HSE06-D3(BJ)//r²SCAN+rVV10 with a ωB97M-V cluster correction run on dried amorphous SiO2, with strained, exposed Si and 1.4 free OH per nm², reaction O-H* + Si2Cl6 → O-Si(SiCl3)Cl2* + HCl (first ligand exchange; SiCl3 = trichlorosilyl), calculated in a cell of 1.45 square nanometers (remark: not checked against measurements; may bind too strongly, as part of the slab is held; one patch of a glass that a learned potential made) finished: adsorption energy before reaction (negative if bound) = -0.94 eV